At the DD-RSH-CAM level, a Nb_B center in Al7BN8 (Cm, monoclinic) (an ordered alloy) (remark: less sure for a partly filled d or f shell; a charge may not be stable; the carriers may be the host's own) shows a (-/2-) charge transition level above the VBM of 5.78 eV, a (-/2-) charge transition level below the CBM of 0.11 eV, a (2-/3-) charge transition level above the VBM of 5.82 eV and a (2-/3-) charge transition level below the CBM of 0.07 eV.
At the r²SCAN with semicore states level, a Zn atom (bonded to 5 O at 1.96 to 2.23 Å) in a-InGaZnO4 obtained at a quenching rate of 3 K ps⁻¹ (defect-free, quenched sample 6) (remark: such values missed their lab check; a learned potential made the glass) shows a QCC C_Q for Zn-67 of -15.7 MHz.
According to HSE06 hybrid DFT, an Ar_i center in ordered Ga0.125Al0.875N (Cm, monoclinic) (an ordered alloy) (remark: the guest may have taken a host atom's site; this charge state isn't settled) has a r_min(Ar–Al), charge state q = +3 of 2.43 angstrom.
According to HSE06 on r²SCAN geometries, an O atom (bonded to 4 In; 2.97 Å from the defect) at an O vacancy holding one H (charge +1; as H on metal; the missing O was bonded to 2 In and 2 Zn; nearest metals Zn at 1.9 Å, Zn at 2.0 Å, In at 2.2 Å, In at 2.4 Å and Ga at 3.3 Å) in amorphous oxide with a metal composition of In:Ga:Zn = 5:1:3 (remark: such values missed their lab check; a learned potential made the glass) has a ¹⁷O QCC (C_Q) of 2.82 MHz.
According to PBE0-D3(BJ)//ωB97X-D3(BJ), the gas-phase abstraction reaction of TaCl5 with GeH3 to give TaCl4 and GeH3Cl (remark: the same calculation in ωB97M-V missed its lab check on transition metals' reaction enthalpies; strong spin-orbit coupling is left out) has a ΔrH(298 K) of -54.5 kJ/mol.
At the HSE06-D3(BJ)//r²SCAN+rVV10 with a ωB97M-V cluster correction level, the reaction Sb(CH3)3(g) → Sb(CH3)2* + CH3* (dissociative adsorption) at the two atoms of one dimer (bare Ge and bare Ge) on H-terminated Ge(001)-(2×1) except at the reaction site (2.56 nm² cell) (remark: not checked against measurements; one fragment hasn't reached its own site; other bonds change too) shows a reaction energy with the separated reactants as the zero of energy, to the product of -2.16 eV.
According to HSE06 hybrid DFT, a Ni_Ga center in ordered Ga0.75Al0.25P (P-43m, cubic) (an ordered alloy) (remark: this method missed its lab check on levels) has a luminescence band width at 300 K for capture of a hole by the defect with charge -2 of 0.23 eV.
At the LAK ΔSCF on r²SCAN geometries level, a Ga atom (with a share of the trapped electrons; neighbours O at 1.88, 1.90 and 1.90 Å; nearest metal Ga at 2.39 Å; 1.27 Å from the defect) at an O vacancy with one H 3.7 Å away (charge -1; as H on metal; the missing O was bonded to 1 Ga and 3 Zn; the metals nearest to the vacant site are Ga at 1.3 Å, Ga at 1.7 Å, Zn at 2.3 Å, Zn at 3.3 Å and Zn at 3.4 Å) in amorphous In-Ga-Zn oxide (In:Ga:Zn = 1:3:6) (remark: not checked against measurements; a learned potential made the glass; metals trap two of the electrons, and in HSE06 such forms are almost never as stable as charge +1; without the cell's charged background, about 0.2 eV higher per unit of positive charge) shows a Ga 2p XPS binding energy shift vs. the mean over Ga atoms in the defect-free film of -0.49 eV.
At the PBEsol ΔSCF on r²SCAN+rVV10 geometries level, a surface Cu atom (bonded to 9 Cu, and to C of the adsorbate; 0.1 Å above the adsorbate-free surface's top heavy atom; one of 2 alike) beside intact adsorbed CF2 on adsorbate-free Cu(111) (coverage 1.14 per nm²) (remark: its lab check passed, but had no case like this) shows an EB(Cu 2p3/2) (EF = 0, calibrated to one experimental line) of 932.98 eV and a XPS chemical shift of Cu 2p3/2 from the substrate component of 0.17 eV.
According to r²SCAN+rVV10, the band of the symmetric N-H stretch of NH2 bonded to Hf and Si (one mode per cell) at the reacting site after the step N-H* + Hf(NEtMe)4 → N-Hf(NEtMe)3* + HNEtMe on Si(100)-(2×1):H,NH2 (one of each per dimer, NH2 at the same end of every dimer in a row) (1.2 nm² cell) (remark: the product may have lower forms) has a harmonic vibrational frequency of 3391 1/cm, an anharmonic frequency (Morse estimate) of 3230 1/cm and a harmonic frequency with H replaced by D of 2453 1/cm.
According to r²SCAN+rVV10 on r²SCAN geometries, one impact of a neutral 25 eV Ar atom on Cl:Si0.5Ge0.5(100)-2×1 with one terminal Cl on each of the two atoms of every dimer (incident along the normal, aimed at a point 0.1 Å from the highest Si atom, on a line that passes 0.64 Å from Cl 1.9 Å above the top and 0.10 Å from Si at the top, slab at 0 K, at the moment of the greatest force on the projectile) (remark: not checked against measurements; one trajectory, not a mean) has a potential energy relative to the slab at rest and the projectile at infinity of 11.45 eV.
According to LAK ΔSCF on r²SCAN geometries, an O atom (of a hydroxyl; neighbours Ga at 1.97 Å (which has 4 O), In at 2.21 Å (6 O), In at 2.42 Å (6 O); H at 0.995 Å; 1.0 Å from the defect) at interstitial H (charge +1; as a hydroxyl; nearest metals Ga at 2.3 Å, In at 2.6 Å, In at 2.6 Å, Ga at 2.7 Å and Ga at 2.7 Å) in a-In-Ga-O (cation ratio In:Ga = 1:2) (remark: a learned potential made the glass; without the cell's charged background, about 0.2 eV higher per unit of positive charge) has an O 1s XPS binding energy shift vs. the mean over O atoms in the defect-free film of 1.38 eV.
At the r2SCAN meta-GGA level, an In atom (bonded to 6 O; 2.71 Å from the defect) at interstitial H (charge -1; as a hydroxyl; nearest metals Ga at 2.4 Å, In at 2.5 Å, In at 2.7 Å, In at 2.7 Å and In at 2.8 Å) in amorphous In-Ga oxide (In:Ga = 2:1) (remark: such values missed their lab check, which had only other elements; a learned potential made the glass; metals trap two of the electrons, and in HSE06 such forms are almost never as stable as charge +1) shows a quadrupole coupling constant C_Q of ¹¹⁵In of -107 MHz and an asymmetry parameter of the nuclear quadrupole interaction of 0.63.
According to DFT (PBEsol), the band of the Si-I stretch of I bonded to Si (mixed with the skeletal bend at SiH2 bonded to I and O; one mode per cell) at the reacting site before the step O-SiH2I* + H2O → O-SiH2(OH)* + HI (earlier: SiH2I2 binds at O-H and loses I as HI) on low-cristobalite SiO2(101) (single-silanol coverage: 4.9 nm⁻²) (1.6 nm² cell) (remark: not checked against measurements; less sure, as it couples to atoms that were held; rough, from few k-points) has an absolute IR intensity A per cell (E ∥ surface, both directions summed) of 81 km/mol.
At the ωB97M-V//PBE0-D3(BJ) level, the gas-phase reaction BMe2(NHtBu) → BMe2(NH2) + Me2C=CH2 (remark: not checked against measurements) shows a free energy change ΔG for the reaction at 298 K, 1 bar of 3 kJ/mol.
At the HSE06 band edges on the r²SCAN+rVV10 line-up level, a polar Pca2_1 Hf0.5Zr0.5O2(001) slab between the Ta faces of two TaN(111) electrodes shorted together (8 cation planes thick, ordered alloy, rock-salt TaN strained to fit the film, abrupt single-domain model, polarization counted from cubic fluorite, with 1/2 O removed and 1/2 F added for each outermost cation at its top interface, polarized toward the top interface) (remark: this method missed its lab check; an electrode reconstructed) shows an n-type Schottky barrier with polarisation pointing away from the interface of 1.28 eV, a conduction-band offset from the electrode Fermi level (P toward the interface) of 2.00 eV, a hole Schottky barrier height with polarization pointing away from the interface of 4.50 eV and a hole barrier Φh at the interface with positive bound polarization charge of 3.78 eV.